First-principles data

Ruddlesden-Popper phase Sr₄Ti₃O₁₀, (001) film clamped to the lattice of LaNiO3, space group Cmce, the ideal Ruddlesden-Popper cell's axes a ≤ b, single domain at 0 K and fixed strain by PBEsol (remark: the same calculation in r2SCAN+rVV10 missed its lab check; the Ruddlesden-Popper cell can't hold tilts that may lower it) => ⟨εs⟩ 76.5, out-of-plane ε(0) 57.9, a-axis static dielectric constant 85.8, b-axis static dielectric constant 85.8, static relative permittivity along the c axis 57.9
HfO₂:(La,Mo) in the polar Pca2₁ phase, on 12.5% and 6.25% of cation sites respectively, zero pressure, one Hf₂₆La₄Mo₂O₆₄ SQS by LDA => tr(ε^S)/3 (static, relative) 25.7, static relative permittivity εr along the long axis a at constant strain 21.1, constant-strain static dielectric constant, b-axis component 29.1, low-frequency dielectric constant along [001], the polar axis, at constant strain 26.8